Computed values

| Crystal | Symmetry | Case | Functional | Remark | Result |
|---|---|---|---|---|---|
| monoclinic ZrO2 | - | Pt substituting for Zr, chemical potentials referenced to the elemental phases | rev-vdW-DF2 with HSE06 band edges | not checked against measurements | defect formation energy E^f for a mid-gap Fermi level 10.12 eV; most stable charge state with the Fermi level at midgap 0.00 e |
| originally adsorbate-free amorphous Al2O3 following an uptake of 2.7 HF per nm² | - | removal of one surface atom as H2O(g), 1.11 nm² supercell | RPBE//r2SCAN+rVV10 | not checked against measurements; a rebuilt layer, which a real surface needn't reach; an upper bound; one patch of a glass that a learned potential made | ΔE_rem (minimum over sites found, any ligands supplied by the surface) 2.45 eV |
| InN | P63mc | slip by 1/3[-12-10] on the (10-10) plane, cut at d = 2.01 Å, normal strain ε⊥ = −3% (tension positive), with the work term of the constant normal stress included | r2SCAN meta-GGA | not checked against measurements | unstable stacking-fault energy, relaxed only along the normal 1581 mJ/m²; fractional slip displacement at the energy maximum, relaxed only along the plane normal 0.5; τ_max (relaxed only along the normal) 14.72 GPa |
| tetragonal (P42/nmc) Hf0.5Zr0.5O2 with Sr on 6.25% of the cation sites and compensating vacancies on 3.12% of the O sites | - | clamped to the polar phase's (001) plane at 0% biaxial strain, in its own lowest orientation, one quasi-random Hf15Zr15Sr2O62 cell | r2SCAN+rVV10 | the tetragonal cell is distorted, and is tetragonal only on average | density 7.965 g/cm3; effective polar phonon frequency 251 1/cm |
| amorphous In2O3 | - | In atom (bonded to 6 O; to 5 O without the defect; 2.95 Å from the defect) at interstitial H (charge -1; as a hydroxyl; nearest metals In at 2.7 Å, In at 2.9 Å, In at 2.9 Å, In at 3.0 Å and In at 3.2 Å) | r2SCAN meta-GGA | not checked against measurements; a learned potential made the glass; the structure isn't a minimum in HSE06; it may ionize in a larger cell; metals trap two of the electrons, and in HSE06 such forms are almost never as stable as charge +1; includes a lasting rearrangement of the glass; without the cell's charged background, about 0.2 eV higher per unit of positive charge; with the core hole its sign may differ | In 1s BE shift (initial state only) vs. mean In BE of the defect-free film -0.28 eV; In 1s binding energy shift without final-state effects, relative to the same atom in the absence of the defect -0.05 eV |
| the gas-phase ligand exchange SiH(CH3)3 + Zn(C2H5)2 → SiH(CH2CH3)(CH3)2 + Zn(C2H5)(CH3) | - | - | transition-state theory with Eckart tunneling on PW6B95-D3(BJ)//ωB97X-D3(BJ) | not checked against measurements | log10 k_HPL at 100 °C (k in cm³/molecule/s) -41.1; log10 k_HPL at 200 °C (k in cm³/molecule/s) -35.7; log10 k_HPL at 300 °C (k in cm³/molecule/s) -32.1; log10 k_HPL at 400 °C (k in cm³/molecule/s) -29.6 |
| non-crystalline In-Zn oxide of metal composition In:Zn = 1:2 | - | O atom (bonded to 1 In and 3 Zn; 2.94 Å from the defect) at an O vacancy (charge 0; the missing O was bonded to 2 In and 2 Zn; nearest metals In at 2.0 Å, Zn at 2.0 Å, Zn at 2.1 Å, In at 2.4 Å and Zn at 3.4 Å) | LAK on r2SCAN geometries | such values missed their lab check; a learned potential made the glass; it may ionize in a larger cell | ¹⁷O quadrupolar coupling constant C_Q -3.91 MHz |
| hexagonal MoSi2(10-11) surface reaction Mo(OH)Cl4(ad) + H(ad) → MoCl4(ad) + H2O(ad) (Si termination) | - | - | rev-vdW-DF2 | the surface itself rearranges; the saddle is only one stage's, and another may be higher; DFT didn't follow the whole path | stretched Mo-O bond length in the TS geometry (bond breaking) 2.30 angstrom; O···H distance in the TS geometry (bond making) 1.25 angstrom; imaginary frequency of the transition state (magnitude, rigid slab) 1214 1/cm; net adsorbate charge at the transition state from Bader analysis -1.59 e; zero-point energy contribution to the forward activation barrier -0.07 eV |